Simulation summary

At the HISS level, an O vacancy with added H near the interface of HfO2 on GaN(0001) (0.8 Å into the amorphous HfO2 from interface 1, the Ga face, (0001), of GaN against HfO2) (remark: one site in one model; includes a wider rearrangement of the stack; not checked against measurements) shows a binding energy (positive if bound) relative to a free H atom (charge +1 before and after) of 3.67 eV, a binding energy (positive if bound) relative to a free H atom (charge 0 before and after) of 0.93 eV, a binding energy (positive if bound) relative to a free H atom (charge -1 before and after) of 2.80 eV and a binding energy (positive if bound) relative to a free H atom (Fermi level at the CBM of GaN) of 2.06 eV. At the HSE06 hybrid DFT level, W on Ga's site with added H near the interface of amorphous Al2O3 on β-Ga2O3(-201) (7.0 Å into the β-Ga2O3 from interface 1) (remark: one site in one model; the passivant doesn't stay bonded at the defect; its depth differs with its charge; not checked against measurements) shows a binding energy (positive if bound) relative to a free H atom (charge +2 before and after) of 1.94 eV, a binding energy (positive if bound) relative to a free H atom (charge +1 before and after) of 1.35 eV, a binding energy (positive if bound) relative to a free H atom (Fermi level at the VBM of β-Ga2O3) of 4.30 eV and a binding energy (positive if bound) relative to a free H atom (Fermi level at the CBM of β-Ga2O3) of 1.20 eV. At the HSE06 hybrid DFT level, missing O atom with H added, near the boundary of amorphous HfO2 on amorphous Al2O3 (z = 0.9 Å into amorphous HfO2, with z = 0 at interface 1) (remark: one site in one model; its depth differs with its charge; not checked against measurements) shows a binding energy (positive if bound) relative to a free H atom (Fermi level at the CBM of amorphous HfO2) of 3.61 eV. At the r2SCAN meta-GGA level, substitutional C on an O site with added H near the amorphous HfO2/amorphous In2O3 interface (z = 6.4 Å into amorphous In2O3, with z = 0 at interface 1) (remark: one site in one model; includes a wider rearrangement of the stack; an unsure charge correction; its depth differs with its charge; not checked against measurements) shows a binding energy (positive if bound) relative to a free H atom (Fermi level at the VBM of amorphous In2O3) of 4.81 eV, a binding energy (positive if bound) relative to a free H atom (Fermi level at mid-gap of amorphous In2O3) of 4.25 eV and a binding energy (positive if bound) relative to a free H atom (Fermi level at the CBM of amorphous In2O3) of 3.68 eV. At the HSE06 hybrid DFT level, a Si dangling bond (backed by three N) with added H near the interface of Si3N4 on the polar faces of Al0.25Ga0.75N (1.0 Å into the amorphous Si3N4 from interface 2, the N face, (000-1), of Al0.25Ga0.75N against Si3N4) (remark: one site in one model; a lower structure may be missing; not checked against measurements) shows a binding energy (positive if bound) relative to a free H atom (Fermi level at mid-gap of Al0.25Ga0.75N) of 2.57 eV and a binding energy (positive if bound) relative to a free H atom (Fermi level at the CBM of Al0.25Ga0.75N) of 3.66 eV. According to r2SCAN meta-GGA, C on N's site with added H near the interface of Al2O3 on GaN(0001) (6.1 Å deep in GaN, interface 2, N-face (000-1) GaN/Al2O3) (remark: one site in one model; not checked against measurements) has a binding energy (positive if bound) relative to a free H atom (charge 0 before and after) of 3.20 eV, a binding energy (positive if bound) relative to a free H atom (Fermi level at the VBM of GaN) of 3.20 eV, a binding energy (positive if bound) relative to a free H atom (Fermi level at mid-gap of GaN) of 2.44 eV and a binding energy (positive if bound) relative to a free H atom (Fermi level at the CBM of GaN) of 1.26 eV. According to HSE06 hybrid DFT, substitutional W on an Ga site with added H near the amorphous SiO2/amorphous InGaZnO4 interface (z = 0.3 Å into amorphous InGaZnO4, with z = 0 at interface 1) (remark: one site in one model; the passivant doesn't stay bonded at the defect; an unsure charge correction; its depth differs with its charge; not checked against measurements) has a binding energy (positive if bound) relative to a free H atom (Fermi level at the VBM of amorphous InGaZnO4) of 5.40 eV and a binding energy (positive if bound) relative to a free H atom (Fermi level at mid-gap of amorphous InGaZnO4) of 4.09 eV. At the HISS level, missing O atom with H added, near the boundary of amorphous Al2O3 on amorphous SiO2 (z = 5.2 Å into amorphous Al2O3, with z = 0 at interface 1) (remark: one site in one model; not checked against measurements) shows a binding energy (positive if bound) relative to a free H atom (charge -1 before and after) of 2.95 eV and a binding energy (positive if bound) relative to a free H atom (Fermi level at the CBM of amorphous Al2O3) of 2.03 eV. According to HISS, N on O's site with added H near the interface of amorphous Al2O3 on amorphous InGaZnO4 (6.6 Å into the amorphous InGaZnO4 from interface 2) (remark: one site in one model; the passivant doesn't stay bonded at the defect; includes a wider rearrangement of the stack; not checked against measurements) has a binding energy (positive if bound) relative to a free H atom (charge 0 before and after) of 5.25 eV. At the HSE06 hybrid DFT level, the N_Si–H complex near the Si(001)/Si3N4 interface (Si side of interface 1, d = 4.3 Å) (remark: one site in one model; the passivant doesn't stay bonded at the defect; not checked against measurements) shows a binding energy (positive if bound) relative to a free H atom (charge 0 before and after) of 3.03 eV, a binding energy (positive if bound) relative to a free H atom (Fermi level at mid-gap of Si) of 2.42 eV and a binding energy (positive if bound) relative to a free H atom (Fermi level at the CBM of Si) of 2.75 eV. According to HSE06 hybrid DFT, an O vacancy with added H near the interface of SiO2 on Si0.75Ge0.25(001) strained to Si (z = 1.8 Å into amorphous SiO2, with z = 0 at interface 1) (remark: one site in one model; its depth differs with its charge; not checked against measurements) has a binding energy (positive if bound) relative to a free H atom (charge 0 before and after) of 1.59 eV, a binding energy (positive if bound) relative to a free H atom (Fermi level at mid-gap of Si0.75Ge0.25) of 1.59 eV and a binding energy (positive if bound) relative to a free H atom (Fermi level at the CBM of Si0.75Ge0.25) of 1.73 eV. At the r2SCAN meta-GGA level, a Si dangling bond (backed by two C and one O) with added H near the interface of SiO2 on 3C-SiC(001) (0.7 Å into the 3C-SiC from interface 1) (remark: one site in one model; a lower structure may be missing; the same calculation in HSE06 missed its lab check) shows a binding energy (positive if bound) relative to a free H atom (charge 0 before and after) of 3.78 eV, a binding energy (positive if bound) relative to a free H atom (Fermi level at the VBM of 3C-SiC) of 2.80 eV, a binding energy (positive if bound) relative to a free H atom (Fermi level at mid-gap of 3C-SiC) of 3.65 eV and a binding energy (positive if bound) relative to a free H atom (Fermi level at the CBM of 3C-SiC) of 3.78 eV. At the r2SCAN meta-GGA level, substitutional Ge on an Ga site with added H near the amorphous HfO2/amorphous InGaZnO4 interface (z = 2.9 Å into amorphous InGaZnO4, with z = 0 at interface 1) (remark: one site in one model; not checked against measurements) shows a binding energy (positive if bound) relative to a free H atom (Fermi level at the VBM of amorphous InGaZnO4) of 4.43 eV, a binding energy (positive if bound) relative to a free H atom (Fermi level at mid-gap of amorphous InGaZnO4) of 3.68 eV and a binding energy (positive if bound) relative to a free H atom (Fermi level at the CBM of amorphous InGaZnO4) of 2.92 eV. According to r2SCAN meta-GGA, missing O atom with H added, near the boundary of amorphous La2O3 on amorphous SiO2 (z = 3.1 Å into amorphous La2O3, with z = 0 at interface 1) (remark: one site in one model; a lower structure may be missing; the passivant doesn't stay bonded at the defect; includes a wider rearrangement of the stack; its depth differs with its charge; not checked against measurements) has a binding energy (positive if bound) relative to a free H atom (charge +2 before and after) of 1.82 eV. According to HSE06 hybrid DFT, C on O's site with added H near the interface of amorphous HfO2 on amorphous In3GaZn2O8 (2.5 Å into the amorphous In3GaZn2O8 from interface 1) (remark: one site in one model; not checked against measurements) has a binding energy (positive if bound) relative to a free H atom (charge -1 before and after) of 4.18 eV. At the HISS level, a V_O–H pair near the monoclinic HfO2(001)/amorphous SiO2 heterointerface (z = 0.6 Å into amorphous SiO2, with z = 0 at interface 1) (remark: one site in one model; not checked against measurements) shows a binding energy (positive if bound) relative to a free H atom (charge +1 before and after) of 3.71 eV and a binding energy (positive if bound) relative to a free H atom (charge 0 before and after) of 1.88 eV. According to HISS, N on Si's site with added H near the interface of nitrided SiO2 on Si(001) (2.6 Å into the Si from interface 1) (remark: one site in one model; includes a wider rearrangement of the stack; its rebonding leaves an atom further out short of a bond; the passivant doesn't stay bonded at the defect; not checked against measurements) has a binding energy (positive if bound) relative to a free H atom (charge +1 before and after) of 4.31 eV and a binding energy (positive if bound) relative to a free H atom (Fermi level at the VBM of Si) of 4.32 eV. According to r2SCAN meta-GGA, O on N's site with added H near the interface of pseudomorphic Al0.25Ga0.75N on GaN(0001) (3.4 Å into the Al0.25Ga0.75N from interface 1, the Ga face, (0001), of GaN against Al0.25Ga0.75N) (remark: one site in one model; not checked against measurements) has a binding energy (positive if bound) relative to a free H atom (charge +1 before and after) of -0.50 eV and a binding energy (positive if bound) relative to a free H atom (Fermi level at the CBM of GaN) of 0.90 eV. According to HSE06 hybrid DFT, substitutional C on an O site with added H near the amorphous Al2O3/amorphous InGaZn4O7 interface (z = 0.3 Å into amorphous Al2O3, with z = 0 at interface 1) (remark: one site in one model; includes a wider rearrangement of the stack; its depth differs with its charge; the passivant doesn't stay bonded at the defect; an unsure charge correction; not checked against measurements) has a binding energy (positive if bound) relative to a free H atom (charge +6 before and after) of 2.22 eV. At the HISS level, a near-interface Ga dangling bond (three N neighbours) with an extra H, Al2SiO5 on GaN(0001) (0.8 Å deep in GaN, interface 1, Ga-face (0001) GaN/Al2SiO5) (remark: one site in one model; a lower structure may be missing; a form with H as a separate proton is probably lower; not checked against measurements) shows a binding energy (positive if bound) relative to a free H atom (charge 0 before and after) of 3.24 eV and a binding energy (positive if bound) relative to a free H atom (Fermi level at the VBM of GaN) of -0.16 eV. According to HSE06 hybrid DFT, Si on Zn's site with added H near the interface of amorphous Al2O3 on ZnO(11-20) (in the ZnO, 2.4 Å away from interface 1) (remark: one site in one model; not checked against measurements) has a binding energy (positive if bound) relative to a free H atom (Fermi level at the VBM of ZnO) of 3.98 eV, a binding energy (positive if bound) relative to a free H atom (Fermi level at mid-gap of ZnO) of 2.72 eV and a binding energy (positive if bound) relative to a free H atom (Fermi level at the CBM of ZnO) of 1.46 eV. At the HSE06 hybrid DFT level, F on N's site with added H near the interface of SiO2 on the polar faces of GaN (3.2 Å deep in GaN, interface 1, Ga-face (0001) GaN/SiO2) (remark: one site in one model; its depth differs with its charge; not checked against measurements) shows a binding energy (positive if bound) relative to a free H atom (charge +2 before and after) of 0.20 eV and a binding energy (positive if bound) relative to a free H atom (charge +1 before and after) of 2.72 eV. According to HSE06 hybrid DFT, an In dangling bond (backed by two As and two O) with added H near the interface of Al2O3 on In-terminated InAs(001) (interface 1 (cation-terminated upper (001) face of InAs under Al2O3), 1.0 Å into InAs) (remark: one site in one model; a lower structure may be missing; not checked against measurements) has a binding energy (positive if bound) relative to a free H atom (Fermi level at the CBM of InAs) of 0.61 eV. According to r2SCAN meta-GGA, substitutional Ge on an Zn site with added H near the amorphous HfO2/amorphous InGaZn4O7 interface (z = 1.7 Å into amorphous InGaZn4O7, with z = 0 at interface 1) (remark: one site in one model; not checked against measurements) has a binding energy (positive if bound) relative to a free H atom (Fermi level at the VBM of amorphous InGaZn4O7) of 4.42 eV, a binding energy (positive if bound) relative to a free H atom (Fermi level at mid-gap of amorphous InGaZn4O7) of 3.76 eV and a binding energy (positive if bound) relative to a free H atom (Fermi level at the CBM of amorphous InGaZn4O7) of 3.10 eV.